Simulation summary

Calculations on CsNO3 (R3m, #160) with PBEsol yield a shear modulus (Hill average) of 4.82 GPa, a Young's modulus (Hill average) of 12.79 GPa, an elastic constant C11 of 29.00 GPa, an elastic constant C12 of 12.72 GPa and an elastic constant C13 of 10.88 GPa.

With PET-OMAD-S (machine-learned potential), we obtain for CuZn2Ga (Pmm2, #25) a shear modulus (Hill average) of 16.69 GPa, a Young's modulus (Hill average) of 47.28 GPa, a Poisson's ratio (Hill average) of 0.416, a longitudinal speed of sound in a polycrystal of 3.807 km/s, a transverse speed of sound in a polycrystal of 1.440 km/s and an elastic Debye temperature of 203.7 K.

Calculations on Au2AlAsS4 (P1, #1) with MACE-MPA-0+D3(BJ) (machine-learned potential) yield a shear modulus (Hill average) of 9.83 GPa, a Young's modulus (Hill average) of 25.94 GPa, a highest zone-centre vibration of the computed cell of 452.5 cm⁻¹, a Poisson's ratio (Hill average) of 0.319, a longitudinal speed of sound in a polycrystal of 2.528 km/s and a transverse speed of sound in a polycrystal of 1.303 km/s.

With SevenNet-0 (machine-learned potential), we obtain for Ge3CO8 (C2, #5) a shear modulus (Hill average) of 17.03 GPa, a Young's modulus (Hill average) of 44.89 GPa, a Poisson's ratio (Hill average) of 0.318, a longitudinal speed of sound in a polycrystal of 4.517 km/s, a transverse speed of sound in a polycrystal of 2.332 km/s and an elastic Debye temperature of 309.7 K.

With HSE06, we obtain for ScRuCo2C (P4/mmm, #123) (remark: doubtful) a shear modulus (Hill average) of 89.74 GPa, a Young's modulus (Hill average) of 229.8 GPa, an elastic constant C11 of 307.9 GPa, an elastic constant C12 of 121.4 GPa, an elastic constant C13 of 69.68 GPa and an elastic constant C33 of 439.9 GPa.

With PET-OMat-S (machine-learned potential), we obtain for Ti4CN3 (P-3m1, #164) a shear modulus (Hill average) of 125.9 GPa, a Young's modulus (Hill average) of 324.4 GPa, an elastic constant C11 of 470.8 GPa, an elastic constant C12 of 162.9 GPa, an elastic constant C13 of 117.4 GPa and an elastic constant C33 of 561.5 GPa.

With SevenNet-l3i5 (machine-learned potential), we obtain for CsCO3 (R-3c, #167) a shear modulus (Hill average) of 3.01 GPa, a Young's modulus (Hill average) of 8.40 GPa, an elastic constant C11 of 25.86 GPa, an elastic constant C12 of 15.60 GPa, an elastic constant C13 of 11.83 GPa and an elastic constant C33 of 11.06 GPa.

With SevenNet-l3i5 (machine-learned potential), we obtain for CaYZn (I4mm, #107) a shear modulus (Hill average) of 15.52 GPa, a Young's modulus (Hill average) of 39.77 GPa, an elastic constant C11 of 54.94 GPa, an elastic constant C12 of 23.63 GPa, an elastic constant C13 of 20.41 GPa and an elastic constant C33 of 38.82 GPa.

With PET-OMAD-S (machine-learned potential), we obtain for Mg2Hf2Pd (I4/mmm, #139) a shear modulus (Hill average) of 32.78 GPa, a Young's modulus (Hill average) of 84.96 GPa, an elastic constant C11 of 107.3 GPa, an elastic constant C12 of 57.85 GPa, an elastic constant C13 of 55.09 GPa and an elastic constant C33 of 81.51 GPa.

With SevenNet-0 (machine-learned potential), we obtain for BaMn2NAs (I4mm) a shear modulus (Hill average) of 25.98 GPa, a Young's modulus (Hill average) of 70.13 GPa, an elastic constant C11 of 154.4 GPa, an elastic constant C12 of 51.36 GPa, an elastic constant C13 of 47.50 GPa and an elastic constant C33 of 108.8 GPa.

Calculations on InGaAlBSb4 (P222, #16) with PBEsol yield a shear modulus (Hill average) of 30.70 GPa, a Young's modulus (Hill average) of 78.16 GPa, a highest zone-centre vibration of the computed cell of 466.7 cm⁻¹, an energy of mixing from Ga2AlBSb4 and In2AlBSb4 in the P-42m structure of 8.399 meV/atom, a Poisson's ratio (Hill average) of 0.273 and a Vickers hardness (empirical estimate) of 4.636 GPa.

Calculations on AlInWO6 (P312) with SevenNet-0+D3(BJ) (machine-learned potential) yield a shear modulus (Hill average) of 97.15 GPa, a Young's modulus (Hill average) of 252.7 GPa, a highest zone-centre vibration of the computed cell of 814.9 cm⁻¹, an energy of mixing from Al2WO6 and In2WO6 in the P-31m structure of 43.32 meV/atom, a Poisson's ratio (Hill average) of 0.300 and a longitudinal speed of sound in a polycrystal of 6.873 km/s.

Calculations on HgGa4As4S (R3m, #160) with MACE-MPA-0 (machine-learned potential) yield a shear modulus (Hill average) of 26.89 GPa, a Young's modulus (Hill average) of 70.07 GPa, an elastic constant C11 of 100.3 GPa, an elastic constant C12 of 39.03 GPa, an elastic constant C13 of 35.01 GPa and an elastic constant C33 of 114.8 GPa.

Calculations on V2Co (I4/mcm, #140) with PET-OMat-S (machine-learned potential) yield a shear modulus (Hill average) of 66.02 GPa, a Young's modulus (Hill average) of 178.7 GPa, an elastic constant C11 of 275.6 GPa, an elastic constant C12 of 183.1 GPa, an elastic constant C13 of 135.7 GPa and an elastic constant C33 of 368.5 GPa.

With PBEsol, we obtain for In3BO3 (P63/m, #176) a shear modulus (Hill average) of 9.32 GPa, a Young's modulus (Hill average) of 20.90 GPa, an elastic constant C11 of 34.12 GPa, an elastic constant C12 of -16.13 GPa, an elastic constant C13 of 14.29 GPa and an elastic constant C33 of 26.79 GPa.

Calculations on Li2AgPO4 (I-42m, #121) with PBEsol yield a shear modulus (Hill average) of 32.24 GPa, a Young's modulus (Hill average) of 84.95 GPa, an elastic constant C11 of 138.0 GPa, an elastic constant C12 of 77.37 GPa and an elastic constant C13 of 63.49 GPa.

Calculations on Mg3Ag2In (P4/mmm, #123) with MACE-MPA-0 (machine-learned potential) yield a shear modulus (Hill average) of 18.93 GPa, a Young's modulus (Hill average) of 50.22 GPa, an elastic constant C11 of 64.84 GPa, an elastic constant C12 of 42.38 GPa, an elastic constant C13 of 42.19 GPa and an elastic constant C33 of 53.12 GPa.

Calculations on TiB (Pnma) with PET-OMAD-S (machine-learned potential) yield a shear modulus (Hill average) of 163.3 GPa, a Young's modulus (Hill average) of 379.1 GPa, a Poisson's ratio (Hill average) of 0.161, a longitudinal speed of sound in a polycrystal of 9.288 km/s, a transverse speed of sound in a polycrystal of 5.905 km/s and an elastic Debye temperature of 885.5 K. Measurements on TiB (Pnma) find a Young's modulus of 467 GPa (whisker) and a Debye temperature of 662 K (calorimetric, traces of TiB2, low-temperature specific heat).

Calculations on CoAgInSe3 (Cm, #8) with MACE-MPA-0 (machine-learned potential) (remark: not the ground state) yield a shear modulus (Hill average) of 12.09 GPa, a Young's modulus (Hill average) of 33.08 GPa, a Poisson's ratio (Hill average) of 0.367, a longitudinal speed of sound in a polycrystal of 3.215 km/s, a transverse speed of sound in a polycrystal of 1.472 km/s and an elastic Debye temperature of 167.3 K.

With MACE-MPA-0 (machine-learned potential), we obtain for AuGa2AlSb4 (C2/m, #12) a shear modulus (Hill average) of 10.92 GPa, a Young's modulus (Hill average) of 30.27 GPa, a Poisson's ratio (Hill average) of 0.386, a longitudinal speed of sound in a polycrystal of 2.868 km/s, a transverse speed of sound in a polycrystal of 1.235 km/s and an elastic Debye temperature of 142.7 K.

Calculations on HfCo3B (Pm-3m, #221) with HISS yield a shear modulus (Hill average) of 133.0 GPa, a Young's modulus (Hill average) of 341.4 GPa, an elastic constant C11 of 503.2 GPa, an elastic constant C12 of 143.0 GPa, an elastic constant C44 of 108.3 GPa and a Poisson's ratio (Hill average) of 0.284.

Calculations on Ni6AlAs (P4/mmm, #123) with PET-OMat-S (machine-learned potential) yield a shear modulus (Hill average) of 86.18 GPa, a Young's modulus (Hill average) of 223.6 GPa, an elastic constant C11 of 268.4 GPa, an elastic constant C12 of 142.9 GPa, an elastic constant C13 of 141.3 GPa and an elastic constant C33 of 267.3 GPa.

With PBEsol, we obtain for LiCdAs (P63mc, #186) a shear modulus (Hill average) of 24.21 GPa, a Young's modulus (Hill average) of 62.77 GPa, an elastic constant C11 of 94.50 GPa, an elastic constant C12 of 46.11 GPa, an elastic constant C13 of 26.93 GPa and an elastic constant C33 of 79.24 GPa.

Calculations on PtPdAgIn (Pmmm, #47) with MACE-MPA-0 (machine-learned potential) yield a shear modulus (Hill average) of 44.19 GPa, a Young's modulus (Hill average) of 118.9 GPa, a Poisson's ratio (Hill average) of 0.345, a longitudinal speed of sound in a polycrystal of 3.839 km/s, a transverse speed of sound in a polycrystal of 1.865 km/s and an elastic Debye temperature of 242.1 K.

With PBEsol, we obtain for In4AlAsBi4 (R3m, #160) a shear modulus (Hill average) of 15.40 GPa, a Young's modulus (Hill average) of 40.88 GPa, an elastic constant C11 of 61.71 GPa, an elastic constant C12 of 30.69 GPa, an elastic constant C13 of 25.78 GPa and an elastic constant C33 of 67.42 GPa.

Calculations on ordered Sr0.75Ca0.25ClBr (Cm, #8) with PBEsol yield a shear modulus (Hill average) of 10.30 GPa, a Young's modulus (Hill average) of 26.85 GPa, a highest zone-centre vibration of the computed cell of 208.2 cm⁻¹, an energy of mixing from SrClBr and CaClBr in the P21/m structure of 3.333 meV/atom, a Poisson's ratio (Hill average) of 0.303 and a longitudinal speed of sound in a polycrystal of 3.246 km/s.

With vdW-DF3-opt2, we obtain for ordered Mg0.25Cd0.25Hg0.5Te (P-42m, #111) a shear modulus (Hill average) of 11.99 GPa, a Young's modulus (Hill average) of 32.51 GPa, an elastic constant C11 of 47.35 GPa, an elastic constant C12 of 33.12 GPa and an elastic constant C13 of 32.78 GPa.

Calculations on Ca2AuSb (P4/mmm, #123) with PET-OMat-S (machine-learned potential) yield a shear modulus (Hill average) of 23.64 GPa, a Young's modulus (Hill average) of 59.83 GPa, an elastic constant C11 of 75.43 GPa, an elastic constant C12 of 28.12 GPa, an elastic constant C13 of 29.07 GPa and an elastic constant C33 of 60.84 GPa.

Calculations on ordered Mg0.25Cd0.5Hg0.25Se (P3m1, #156) with PET-MAD-S 1.6+D3(BJ) (machine-learned potential) yield a shear modulus (Hill average) of 15.77 GPa, a Young's modulus (Hill average) of 42.82 GPa, an elastic constant C11 of 72.27 GPa, an elastic constant C12 of 41.22 GPa, an elastic constant C13 of 36.09 GPa and an elastic constant C33 of 79.83 GPa.

Calculations on SrSnBr6 (Fm-3m, #225) with SevenNet-0 (machine-learned potential) yield a shear modulus (Hill average) of 6.91 GPa, a Young's modulus (Hill average) of 17.99 GPa, an elastic constant C11 of 39.99 GPa, an elastic constant C12 of 2.74 GPa, an elastic constant C44 of 3.02 GPa and a Poisson's ratio (Hill average) of 0.302.

Calculations on MnCu2SnTe3Se (Cm, #8) with SevenNet-0 (machine-learned potential) yield a shear modulus (Hill average) of 11.29 GPa, a Young's modulus (Hill average) of 31.34 GPa, a Poisson's ratio (Hill average) of 0.388, a longitudinal speed of sound in a polycrystal of 3.324 km/s, a transverse speed of sound in a polycrystal of 1.424 km/s and an elastic Debye temperature of 157.0 K.

With PET-OMAD-S (machine-learned potential), we obtain for half-Heusler LuNiSb (F-43m) (at 4 GPa) a shear modulus (Hill average) of 58.61 GPa, a Young's modulus (Hill average) of 149.0 GPa, an elastic constant C11 of 217.9 GPa, an elastic constant C12 of 53.58 GPa, an elastic constant C44 of 46.64 GPa and a Poisson's ratio (Hill average) of 0.271.